crystal & case & method & remark & result \\
\hline
CH$_2$N adsorbate on TaSi$_2$(10$\bar{1}$2), Si-terminated & - & rev-vdW-DF2 & the surface itself rearranges & total net Bader charge summed over the adsorbate atoms -1.39 e; adsorbate-induced work function change, one adsorbate per 1.53 nm² -0.21 eV; highest harmonic vibrational frequency of the adsorbate 3050 cm^-1 \\
SiH4 adsorbed on Ir(111) precovered with 13.6 F per nm² & 1.03 nm² cell & rev-vdW-DF2 & an adsorbed state may be short-lived; it may split as it lands & total net Bader charge summed over the adsorbate atoms 0.46 e; change in surface work function after adsorption -1.17 eV; highest harmonic vibrational frequency of the adsorbate 2268 cm^-1 \\
CH$_2$C(O)CHCHCHC on Rh(211) & - & rev-vdW-DF2 & - & total net Bader charge summed over the adsorbate atoms -0.86 e; adsorbate-induced work function change, one adsorbate per 1.07 nm² -0.31 eV; highest harmonic vibrational frequency of the adsorbate 3099 cm^-1 \\
Hf(NH3)F adsorbed on Hf/N-terminated HfN(100) & - & rev-vdW-DF2 & the program warned about an electronic state & total net Bader charge summed over the adsorbate atoms 0.10 e; adsorbate-induced work function change, one adsorbate per 1.03 nm² -0.67 eV; highest harmonic vibrational frequency of the adsorbate 3335 cm^-1 \\
Ta(NtBu)(NEt2)3 adsorbed on bare anatase TiO2(101) & non-dissociative adsorption, θ = 0.52 nm⁻² & r2SCAN+rVV10 & - & q$_{ads}$ (Bader, net) 0.26 e; adsorbate-induced shift of the vacuum level -0.69 eV \\
ZnMe2 adsorbed on bare TiN(100) & non-dissociative adsorption, θ = 0.86 nm⁻² & r2SCAN+rVV10 & - & q$_{ads}$ (Bader, net) -0.16 e; Φ(with adsorbate) − Φ(without adsorbate) 0.28 eV \\
Si(nPr)Cl3 adsorbed on Si(100)-(2×1), with one Cl on each dimer atom & non-dissociative adsorption, θ = 0.85 nm⁻² & r2SCAN+rVV10 & - & q$_{ads}$ (Bader, net) 0.01 e; adsorbate-induced shift of the vacuum level 0.19 eV \\
W(NtBu)2(NMe2)2 adsorbed on hydroxylated monoclinic HfO2(-111), with 2.3 terminal OH and 2.3 bridging OH per nm² & non-dissociative adsorption, θ = 0.57 nm⁻² & r2SCAN+rVV10 & at best metastable, as a reacted form is lower in r2SCAN+rVV10 & q$_{ads}$ (Bader, net) 0.10 e; adsorbate-induced shift of the vacuum level -0.66 eV \\
SiH2(NEt2)2 adsorbed on amorphous InGaZnO4 with 6.9 OH per nm² & non-dissociative adsorption, θ = 0.43 nm⁻² & r2SCAN+rVV10 & one small patch, and a learned potential made the glass; the surface is metastable, as it has a lower form; at best metastable, as a reacted form is lower in r2SCAN+rVV10; a bond of the surface opens & q$_{ads}$ (Bader, net) 0.25 e; adsorbate-induced shift of the vacuum level -0.08 eV \\
C$_2$H$_2$ adsorbed on Ru(0001) bearing a monolayer H overlayer in fcc hollows & non-dissociative adsorption, θ = 0.99 nm⁻² & r2SCAN+rVV10 & at best metastable, as a reacted form is lower in r2SCAN+rVV10; a bond of the surface opens; some Bader basins are ill defined & q$_{ads}$ (Bader, net) -0.29 e \\
CH$_3$O adsorbed on Mo(110) with an F precoverage of 7.1 nm⁻² & supercell area of 1.12 nm² & rev-vdW-DF2 & - & total net Bader charge summed over the adsorbate atoms -0.51 e; change in surface work function after adsorption -0.60 eV; highest harmonic vibrational frequency of the adsorbate 3054 cm^-1 \\
CHCHC adsorbed on Al-terminated γ-TiAl(110) & - & rev-vdW-DF2 & - & total net Bader charge summed over the adsorbate atoms -3.01 e; adsorbate-induced work function change, one adsorbate per 1.37 nm² -0.21 eV; highest harmonic vibrational frequency of the adsorbate 2958 cm^-1 \\
atomic H on AlN(0001) with three NH$_2$ and one NH$_3$ per four top Al atoms & surface coverage 1.00 /nm² & r2SCAN+rVV10 & the program warned about an electronic state; a self-trapped state could be lower; the gap nearly closes, so it's sensitive to the cell and method; the slab has an unscreened polarization field & q$_{ads}$ (Bader, net) 0.45 e; adsorbate-induced shift of the vacuum level -1.64 eV; absolute value of the Hirshfeld magnetic moment on the adsorbate 0.01 μB \\
BuNH2 adsorbed on bare β-Mo2N(001) & non-dissociative adsorption, θ = 0.69 nm⁻² & r2SCAN+rVV10 & the surface is metastable, as it has a lower form & q$_{ads}$ (Bader, net) 0.00 e; Φ(with adsorbate) − Φ(without adsorbate) -0.76 eV \\
Si$_{0.5}$Ge$_{0.5}$(100)-(2×1) with Cl-capped dimers (one Cl per dimer atom) and adsorbed HF & non-dissociative adsorption, θ = 0.82 nm⁻² & r2SCAN+rVV10 & one random arrangement of the alloy & q$_{ads}$ (Bader, net) -0.06 e; adsorbate-induced shift of the vacuum level -0.12 eV \\
SiMe3Cl adsorbed on bare α-Al2O3(0001) & non-dissociative adsorption, θ = 0.73 nm⁻² & r2SCAN+rVV10 & at best metastable, as a reacted form is lower in r2SCAN+rVV10 & q$_{ads}$ (Bader, net) 0.01 e; adsorbate-induced shift of the vacuum level -0.73 eV \\
Ta(N(CH3)2)4(NH3) adsorbed on N-terminated ε-TaN(10-11) & - & rev-vdW-DF2 & some starts fell apart, so it may be short-lived & total net Bader charge summed over the adsorbate atoms 0.15 e; adsorbate-induced work function change, one adsorbate per 1.96 nm² -1.04 eV; highest harmonic vibrational frequency of the adsorbate 3447 cm^-1 \\
atomic F adsorbed on bare C54-TiSi2(001) & surface coverage 0.64 /nm² & r2SCAN+rVV10 & the thin slab distorts; the surface is metastable, as it has a lower form & q$_{ads}$ (Bader, net) -0.69 e; Φ(with adsorbate) − Φ(without adsorbate) 0.25 eV; absolute value of the Hirshfeld magnetic moment on the adsorbate 0.00 μB \\
AlH3(N(CH3)3) adsorbed on Al-terminated θ-CuAl2(001) precovered with 1.1 dmap per nm² & 1.83 nm² cell, dmap: 1-dimethylamino-2-propoxide & rev-vdW-DF2 & the surface itself rearranges & total net Bader charge summed over the adsorbate atoms -0.87 e; change in surface work function after adsorption -0.46 eV; highest harmonic vibrational frequency of the adsorbate 3031 cm^-1 \\
SiH$_2$OC(CH$_3$)(CHC(CH$_3$)(O)) adsorbed on the silicon-terminated (011) surface of PtSi (indexed with b < a < c) & - & rev-vdW-DF2 & some starts fell apart, so it may be short-lived & total net Bader charge summed over the adsorbate atoms -0.95 e; adsorbate-induced work function change, one adsorbate per 1.58 nm² -0.19 eV; highest harmonic vibrational frequency of the adsorbate 3066 cm^-1 \\
SiH$_3$* on Ni/Si-terminated NiSi(111) precovered with 5.2 CH$_3$/nm² & supercell area of 1.16 nm² & rev-vdW-DF2 & - & total net Bader charge summed over the adsorbate atoms -0.07 e; change in surface work function after adsorption -0.01 eV; highest harmonic vibrational frequency of the adsorbate 2126 cm^-1 \\
CHF3 adsorbed on bare Ti(0001) & coverage 0.84 per nm², intact & r2SCAN+rVV10 & the slab's magnetism is unchecked; the slab's magnetism is probably much exaggerated; some Bader basins are ill defined & q$_{ads}$ (Bader, net) -0.08 e \\
iPrOH adsorbed on 4H-SiC(0001), with one OH on each top Si atom & non-dissociative adsorption, θ = 1.02 nm⁻² & r2SCAN+rVV10 & an idealized termination & q$_{ads}$ (Bader, net) 0.03 e; adsorbate-induced shift of the vacuum level -0.24 eV \\
H2 adsorbed on Ge(100)-(2×1), with one H on each dimer atom & coverage 0.78 per nm², intact & r2SCAN+rVV10 & - & q$_{ads}$ (Bader, net) -0.01 e; adsorbate-induced shift of the vacuum level 0.00 eV \\
AlClI3 adsorbed on Al/Rh-terminated RhAl(110) & - & rev-vdW-DF2 & some starts fell apart, so it may be short-lived & total net Bader charge summed over the adsorbate atoms -0.21 e; adsorbate-induced work function change, one adsorbate per 1.01 nm² -0.16 eV; highest harmonic vibrational frequency of the adsorbate 514 cm^-1 \\
NH/CoSi$_2$(111), clean surface, Si-Co-Si trilayer termination & non-dissociative adsorption, θ = 0.91 nm⁻² & r2SCAN+rVV10 & a bond of the surface opens & q$_{ads}$ (Bader, net) -1.51 e; Φ(with adsorbate) − Φ(without adsorbate) -0.43 eV; absolute value of the Hirshfeld magnetic moment on the adsorbate 0.00 μB \\
trisilylamine adsorbed on a free sheet of graphene & non-dissociative adsorption, θ = 0.77 nm⁻² & r2SCAN+rVV10 & - & q$_{ads}$ (Bader, net) 0.00 e; Φ(with adsorbate) − Φ(without adsorbate) 0.11 eV \\
Co(CH3C(O)CHC(CH2)O)(acac) adsorbed on Co/Si-terminated CoSi(100) & acac: acetylacetonate & rev-vdW-DF2 & - & total net Bader charge summed over the adsorbate atoms -1.36 e; adsorbate-induced work function change, one adsorbate per 1.56 nm² -0.78 eV; highest harmonic vibrational frequency of the adsorbate 3104 cm^-1 \\
BF3 adsorbed on bare Cu2O(111) & coverage 0.81 per nm², intact & r2SCAN+rVV10 & - & q$_{ads}$ (Bader, net) -0.03 e; adsorbate-induced shift of the vacuum level 0.73 eV \\
CH$_2$CH adsorbate on RuAl(100), Al-terminated & - & rev-vdW-DF2 & - & total net Bader charge summed over the adsorbate atoms -0.83 e; adsorbate-induced work function change, one adsorbate per 1.07 nm² 0.36 eV; highest harmonic vibrational frequency of the adsorbate 3037 cm^-1 \\
HCl adsorbed on bare Ta(110) & coverage 0.81 per nm², intact & r2SCAN+rVV10 & at best metastable, as a reacted form is lower in r2SCAN+rVV10 & q$_{ads}$ (Bader, net) -0.03 e; Φ(with adsorbate) − Φ(without adsorbate) -0.48 eV \\
HBr adsorbed on bare Cu(111) & coverage 1.14 per nm², intact & r2SCAN+rVV10 & at best metastable, as a reacted form is lower in r2SCAN+rVV10 & q$_{ads}$ (Bader, net) 0.03 e; Φ(with adsorbate) − Φ(without adsorbate) -0.36 eV \\